DFT results

Task: estimate the DFT-r2SCAN result for InCd2AgS4 in I-42m.
Answer: calculated density 4.79 g/cm³, E_hull (compound itself excluded from the hull) 2 meV per atom and atomization energy per atom 3.08 eV per atom

Task: estimate the DFT-r2SCAN result for Zr5Si3N in P6_3/mcm.
Answer: elastic shear modulus 109 GPa and elastic modulus 265 GPa

Q: What does DFT-r2SCAN give for the (10-12) surface of PtTi3N2 in P63/mmc?
A: The specific surface energy is 1.99 J/m^2.

Task: estimate the DFT-r2SCAN result for VAl7Si8O28 in P1 (remark: the magnetic order is undecided).
Answer: highest magnetic moment on any atom 1.44 μ_B, Js 0.05 T and min(E_non-FM) − EFM 0.0 meV per magnetic atom

Task: estimate the the study of adsorption in BEEF-vdW (on RPBE's structures) result for SnCoMn2(112) in Imm2.
Answer: BEEF-vdW error estimate for E_ads(H) 0.06 eV, BEEF-vdW error estimate for E_ads(N) 0.30 eV and BEEF-vdW ensemble uncertainty in the adsorption energy difference between H and N 0.27 eV

Task: estimate the EOM-CCSD result for Na2BrCl in R-3m.
Answer: F-centre mean absorption energy ⟨E_abs⟩ (EOM-CCSD) 3.06 eV, EOM-CCSD energy of the lowest component of the F-centre absorption band 2.84 eV and F-center band splitting (EOM-CCSD) 0.32 eV

Q: What does DFT-r2SCAN give for double perovskite TaAlCa2O6?
A: The magnetic moment per atom is 0.00 μ_B/atom.

Task: estimate the DFT-HSE06 result for CuAu-type In0.5Ga0.5As.
Answer: calculated smallest direct gap 0.71 eV and calculated fundamental gap including spin–orbit effects 0.58 eV
In experiments on In0.5Ga0.5As (alloy, F-43m), the band gap is 0.72 eV (polycrystal, 300 K, direct, n = 5e16 to 2.5e18 cm-3, photoconductivity) and the band gap is 0.75 eV.